| crystal | system | functional | remark | result |
|---|---|---|---|---|
| Si(100)-(2×1), with one NH2 and one H on each dimer, and every NH2 on the same side of the row | I atom (bonded to Si; accepting an H bond from N) of intact adsorbed SiH2I2, coverage 0.85 per nm² | r2SCAN ΔSCF on r2SCAN+rVV10 geometries | not checked against measurements; at best metastable, as a reacted form is lower | ΔBE(I 3d5/2) vs. I bonded to Si in SiH2I2(g) -3.60 eV; initial-state contribution to the iodine 3d5/2 chemical shift from iodine bonded to silicon in SiH2I2 vapour -2.13 eV; final-state contribution to the I 3d5/2 core-level shift relative to I bonded to Si in gas-phase SiH2I2 -1.47 eV |
| hydroxylated monoclinic ZrO2(-111), with 4.5 bridging OH per nm² | I atom (bonded to Hf, and to Zr of the surface; accepting an H bond from O; one of 2 alike) of intact adsorbed HfI4, coverage 0.75 per nm² | PBEsol ΔSCF on r2SCAN+rVV10 geometries | not checked against measurements; a bond of the surface opens | ΔBE(I 3d5/2) vs. I bonded to Hf in HfI4(g) -2.26 eV |
| amorphous HfO2 with 6.7 OH per nm² | I atom (bonded to Si; accepting an H bond from O; one of 3 alike) of intact adsorbed SiI4, coverage 0.84 per nm² | PBEsol ΔSCF on r2SCAN+rVV10 geometries | not checked against measurements; one small patch, and a learned potential made the glass; at best metastable, as a reacted form is lower | ΔBE(I 3d5/2) vs. I bonded to Si in SiI4(g) -3.18 eV |
| (111) surface of iridium with 25% of its fcc hollows occupied by oxygen in a 2×2 superstructure | I atom (bonded to Ti) of intact adsorbed TiI4, adsorbed at an areal density of 0.98/nm² | r2SCAN ΔSCF on r2SCAN+rVV10 geometries | not checked against measurements; at best metastable, as a reacted form is lower; a bond of the surface opens | core-level I 3d5/2 binding-energy shift (relative to I bonded to Ti in gaseous titanium tetraiodide, after adding the adsorbate-free surface's work function) -2.12 eV; initial-state part of the I 3d5/2 shift (relative to I bonded to Ti in gaseous titanium tetraiodide, after adding the adsorbate-free surface's work function) -0.31 eV; final-state (screening) part of the I 3d5/2 shift (relative to I bonded to Ti in gaseous titanium tetraiodide, after adding the adsorbate-free surface's work function) -1.81 eV |